| Formula | System | Method | Remark | Result |
|---|---|---|---|---|
| hydrogenated amorphous silicon carbide (SiC:H) with 42% H (modelled as Si40C44H60) | one Kr atom, at one cell's lowest site, centred 1.64 Å from the nearest atom of the undisturbed glass, closest contact Kr to H 2.37 Å, at rest | r2SCAN+rVV10 | the glass is a bond-switching model | harmonic wavenumber of the guest with the glass held still (highest mode) 130 cm-1; harmonic wavenumber of the guest with the glass held still (2nd highest mode) 90 cm-1; harmonic wavenumber of the guest with the glass held still (3rd highest mode) 80 cm-1 |
| SiO2 (amorphous) | one NH3 molecule, at one cell's lowest site, centred 2.28 Å from the nearest atom of the undisturbed glass, closest contact N to Si 2.03 Å, at rest | r2SCAN+rVV10 | a learned potential made the glass | harmonic wavenumber of the guest with the glass held still (highest mode) 3530 cm-1; harmonic wavenumber of the guest with the glass held still (2nd highest mode) 3510 cm-1; harmonic wavenumber of the guest with the glass held still (3rd highest mode) 3400 cm-1; harmonic wavenumber of the guest with the glass held still (4th highest mode) 1640 cm-1; harmonic wavenumber of the guest with the glass held still (5th highest mode) 1620 cm-1; harmonic wavenumber of the guest with the glass held still (6th highest mode) 1290 cm-1 |
| OSG network (SiCOH) of composition Si32C16O48H32 whose bridging units are 25% CH2 | one Kr atom, at one cell's lowest site, centred 3.37 Å from the nearest atom of the undisturbed glass, closest contact Kr to H 3.39 Å, at rest | r2SCAN+rVV10 | the glass is a bond-switching model | harmonic wavenumber of the guest with the glass held still (highest mode) 30 cm-1; harmonic wavenumber of the guest with the glass held still (2nd highest mode) 10 cm-1 |
| amorphous SiOCN with 11 at.% H (Si40O40N18C10H14 model) | one NH3 molecule, at one cell's bottleneck, in a ring of 7 Si, 2 N and 5 O atoms, centred 1.31 Å from the nearest atom of the undisturbed glass, closest contact H to O 1.53 Å, at the transition state | r2SCAN+rVV10 | the glass is a bond-switching model | harmonic wavenumber of the guest with the glass held still (highest mode) 3510 cm-1; harmonic wavenumber of the guest with the glass held still (2nd highest mode) 3460 cm-1; harmonic wavenumber of the guest with the glass held still (3rd highest mode) 3240 cm-1; harmonic wavenumber of the guest with the glass held still (4th highest mode) 1650 cm-1; harmonic wavenumber of the guest with the glass held still (5th highest mode) 1600 cm-1; harmonic wavenumber of the guest with the glass held still (6th highest mode) 1410 cm-1 |
| borophosphosilicate glass (Si28B6P4O75, B:P:Si = 3:2:14) | one Xe atom, at one cell's lowest site, centred 2.86 Å from the nearest atom of the undisturbed glass, closest contact Xe to O 3.22 Å, at rest | r2SCAN+rVV10 | the glass is a bond-switching model | harmonic wavenumber of the guest with the glass held still (highest mode) 80 cm-1; harmonic wavenumber of the guest with the glass held still (2nd highest mode) 70 cm-1; harmonic wavenumber of the guest with the glass held still (3rd highest mode) 50 cm-1 |
| fluorinated silicate glass (SiOF) containing 7 at.% F (Si36F8O68 cell) | one triplet O2 molecule, at one cell's lowest site, centred 3.02 Å from the nearest atom of the undisturbed glass, closest contact O to F 2.91 Å, at rest | r2SCAN+rVV10 | the glass is a bond-switching model; the search can miss sites where the gas takes an electron or reacts | harmonic wavenumber of the guest with the glass held still (highest mode) 1630 cm-1; harmonic wavenumber of the guest with the glass held still (2nd highest mode) 90 cm-1; harmonic wavenumber of the guest with the glass held still (3rd highest mode) 70 cm-1; harmonic wavenumber of the guest with the glass held still (4th highest mode) 60 cm-1; harmonic wavenumber of the guest with the glass held still (5th highest mode) 50 cm-1; harmonic wavenumber of the guest with the glass held still (6th highest mode) 30 cm-1 |
| methylated silica glass (SiCOH) with equal numbers of methyl groups and Si atoms (simulation cell Si22C22O33H66) | one CO molecule, at one cell's bottleneck, centred 1.75 Å from the nearest atom of the undisturbed glass, closest contact C to H 2.43 Å, at the transition state | r2SCAN+rVV10 | the glass is a bond-switching model; what the saddle joins is unconfirmed; the top is approximate, as no saddle converged | harmonic wavenumber of the guest with the glass held still (highest mode) 2180 cm-1; harmonic wavenumber of the guest with the glass held still (2nd highest mode) 190 cm-1; harmonic wavenumber of the guest with the glass held still (3rd highest mode) 130 cm-1; harmonic wavenumber of the guest with the glass held still (4th highest mode) 110 cm-1; harmonic wavenumber of the guest with the glass held still (5th highest mode) 70 cm-1 |
| organosilicate glass (SiCOH) with CH3/Si = 2/3 (Si27C18O45H54 model) | one H2 molecule, at one cell's bottleneck, centred 1.58 Å from the nearest atom of the undisturbed glass, closest contact H to H 2.11 Å, at the transition state | r2SCAN+rVV10 | the glass is a bond-switching model | harmonic wavenumber of the guest with the glass held still (highest mode) 4390 cm-1; harmonic wavenumber of the guest with the glass held still (2nd highest mode) 400 cm-1; harmonic wavenumber of the guest with the glass held still (3rd highest mode) 290 cm-1; harmonic wavenumber of the guest with the glass held still (4th highest mode) 250 cm-1; harmonic wavenumber of the guest with the glass held still (5th highest mode) 190 cm-1 |
| TiO2 (amorphous) | one Ne atom, at one cell's bottleneck, in a ring of 7 Ti and 7 O atoms, centred 1.62 Å from the nearest atom of the undisturbed glass, closest contact Ne to O 2.18 Å, at the transition state | r2SCAN+rVV10 | a learned potential made the glass; bonds of the glass change; the barrier is only a lower bound for its path | harmonic wavenumber of the guest with the glass held still (highest mode) 400 cm-1; harmonic wavenumber of the guest with the glass held still (2nd highest mode) 250 cm-1 |
| amorphous carbon-doped silicon oxide (SiCOH) with a methyl/Si molar ratio of one third (represented by Si30C10O55H30) | one NO molecule, at one cell's lowest site, centred 2.2 Å from the nearest atom of the undisturbed glass, closest contact O to H 2.57 Å, at rest | r2SCAN+rVV10 | the glass is a bond-switching model; the search can miss sites where the gas takes an electron or reacts; a lower site may be missing | harmonic wavenumber of the guest with the glass held still (highest mode) 1970 cm-1; harmonic wavenumber of the guest with the glass held still (2nd highest mode) 150 cm-1; harmonic wavenumber of the guest with the glass held still (3rd highest mode) 130 cm-1; harmonic wavenumber of the guest with the glass held still (4th highest mode) 100 cm-1; harmonic wavenumber of the guest with the glass held still (5th highest mode) 100 cm-1; harmonic wavenumber of the guest with the glass held still (6th highest mode) 50 cm-1 |
| Si36O75H6 model of amorphous SiO2 with a 1:6 OH-to-Si ratio | one Ne atom, at one cell's lowest site, centred 3.03 Å from the nearest atom of the undisturbed glass, closest contact Ne to O 3.04 Å, at rest | r2SCAN+rVV10 | the glass is a bond-switching model | harmonic wavenumber of the guest with the glass held still (highest mode) 70 cm-1; harmonic wavenumber of the guest with the glass held still (2nd highest mode) 40 cm-1 |
| Si2N2O (amorphous) | one He atom, at one cell's lowest site, centred 2.48 Å from the nearest atom of the undisturbed glass, closest contact He to O 2.50 Å, at rest | r2SCAN+rVV10 | a learned potential made the glass | harmonic wavenumber of the guest with the glass held still (highest mode) 330 cm-1; harmonic wavenumber of the guest with the glass held still (2nd highest mode) 240 cm-1; harmonic wavenumber of the guest with the glass held still (3rd highest mode) 100 cm-1 |